RPBE//rev-vdW-DF2 predicts that the reaction CH3C(C)C(CH3)CHO* + O* → CH3C(C)C(CH3)CO* + OH* on Ru(10-15) (remark: not checked against measurements) has a reaction energy (each species adsorbed separately) of 0.02 eV.
optB88-vdW//r2SCAN+rVV10 predicts that the reaction Cl* + BuSH → SBu* + HCl (BuSH = butanethiol) on monoclinic HfO2(-111) chlorinated to 2.3 Cl/nm² at terminal sites and 6.9 Cl/nm² at bridging sites (1.31 nm² of surface per supercell) (remark: not checked against measurements; includes the strain of a crowded layer) has a reaction energy (from the separated reactants to the adsorbed products) of 0.01 eV, a reaction energy (from the separated reactants to the separated products) of 0.39 eV and a desorption energy of the gaseous product of 0.38 eV.
r2SCAN+rVV10//rev-vdW-DF2 predicts that H2* → 2 H* on F-precovered Mo(321) (10.8 F/nm²) (slab area 1.11 × 10⁻¹⁴ cm² per cell) (remark: not checked against measurements) has a reaction energy (each species adsorbed separately) of -0.61 eV.
ωB97M-V//r2SCAN+rVV10 gives the reaction O-H* + O-HfCl3* → (O)2HfCl2* + HCl (later ligand exchange; following O-H* + HfCl4 → O-HfCl3* + HCl; the grafted Hf is bonded to one O and one OH of the surface) on amorphous SiO2 with 4.1 OH per nm² (1.45 nm² cell) (remark: not checked against measurements; one patch of a glass that a learned potential made) a reaction energy (to the separated products) of 0.84 eV, a reaction energy (to the adsorbed products, before desorption) of 0.45 eV and a desorption energy of the gaseous product of 0.38 eV.
RPBE//rev-vdW-DF2 gives the reaction SiN(C(CH3)(NCH3))(CH3)* → Me-amd* + Si* on Cu(111) (Me-amd: N,N'-dimethylacetamidinate) (remark: not checked against measurements) a reaction energy (each species adsorbed separately) of 0.87 eV.
optB88-vdW//rev-vdW-DF2 gives the NH3 + F → NH2 + HF reaction with all species adsorbed on Rh(211) (remark: not checked against measurements) a reaction energy (each species adsorbed separately) of 0.34 eV.
optB88-vdW//r2SCAN+rVV10 gives the reaction C4H9* + H2 → C4H10 + H* at a full inhibitor layer of butanethiol (bound by BuSH → C4H9* + S* + ½ H2; 2.7 per nm²) on bare tungsten(110) (1.48 nm² of surface per supercell) (remark: r2SCAN+rVV10 missed its lab check on layers' densities and losses) a reaction energy (from the separated reactants to the adsorbed products) of -0.98 eV, a reaction energy (from the separated reactants to the separated products) of -0.35 eV and a desorption energy of the gaseous product of 0.63 eV.
rev-vdW-DF2//r2SCAN+rVV10 gives the reaction Hf(NMe2)4 → C8H23HfN4* + H* (by C-H scission; Hf(NMe2)4 = tetrakis(dimethylamido)hafnium) at a full inhibitor layer of butanethiol (bound by BuSH → C4H9S* + H*; 5.1 per nm²), less one molecule per cell, on bare C54-phase TiSi2(001) (1.57 nm² of surface per supercell) (remark: not checked against measurements; a product has no bond to the surface, and might desorb; the slab has a lower form) a reaction energy (from the separated reactants to the adsorbed products) of 1.10 eV.
RPBE//rev-vdW-DF2 predicts that the reaction AlCpCl2* → AlCpCl* + Cl* on Al/Ni-terminated NiAl(110) (remark: this method puts whole depositions too far uphill) has a reaction energy (each species adsorbed separately) of 0.26 eV.
HSE06-D3(BJ)//r2SCAN+rVV10 gives the reaction HfCl4 → HfCl3* + Cl* at a full inhibitor layer of (dimethylamino)trimethylsilane (bound by SiMe3(NMe2) + H* → SiC3H9* + C2H7N; 3.4 per nm²) on a-InGaZnO4 slab with 6.9 surface OH per nm² (1.16 nm² of surface per supercell) (remark: not checked against measurements; one patch of a glass that a learned potential made; the slab has a lower form) a reaction energy (from the separated reactants to the adsorbed products) of 0.60 eV.
rev-vdW-DF2//r2SCAN+rVV10 predicts that the etch step (*Si)2(*SiH)SiH + HCl(g) → (*Si)2SiHCl + *SiH2 (HCl breaking the Si-Si dimer bond; doped with As; As in place of a subsurface Si, two bonds from the site) on Si(100)-(2×1):H with one H per dimer atom (simulation box with 1.18 nm² in-plane area) (remark: not checked against measurements; a state is metallic, and so sensitive to the k-mesh; for very heavy doping, and the dopant's effect is uncertain by about 0.1 eV) has a reaction energy (from the separated reactants to the product) of -0.79 eV.
RPBE//rev-vdW-DF2 predicts that CH3CNCH3* dissociation to CH3NCCH2* + H* on Si-terminated IrSi(011) (cell axes ordered b < a < c) (remark: not checked against measurements) has a reaction energy (each species adsorbed separately) of 0.45 eV.
r2SCAN+rVV10//rev-vdW-DF2 gives CH3CH2CH2CH* ⟶ CH3CH2CH2C* + H* at the Al-terminated (110) facet of γ-phase TiAl (remark: not checked against measurements; the slab's lower magnetic state isn't used) a reaction energy (each species adsorbed separately) of -0.43 eV.
r2SCAN+rVV10//rev-vdW-DF2 gives the surface reaction Ti(NH3)I_ads → TiI_ads + NH3_ads at the N/Ti-terminated (100) surface of TiN (remark: this method puts whole depositions too far uphill) a reaction energy (each species adsorbed separately) of 0.33 eV.
optB88-vdW//rev-vdW-DF2 predicts that cleavage of hydrogen from surface-bound CHCHCHCHCH, with CHCHCHCCH and H both staying adsorbed, on TaSi2(10-12) terminated by silicon (remark: not checked against measurements) has a reaction energy (each species adsorbed separately) of -0.10 eV.
r2SCAN+rVV10 predicts that the reaction O-H* + SiMe3(NEt2) → O-SiMe3* + HNEt2 (SiMe3(NEt2) = (diethylamino)trimethylsilane) on a-Al2O3 slab with 7.2 surface OH per nm² (1.11 nm² of surface per supercell) (remark: not checked against measurements; one patch of a glass that a learned potential made; the slab has a lower form) has a reaction energy (from the separated reactants to the adsorbed products) of -1.47 eV, a reaction energy (from the separated reactants to the separated products) of -1.09 eV and a desorption energy of the gaseous product of 0.38 eV.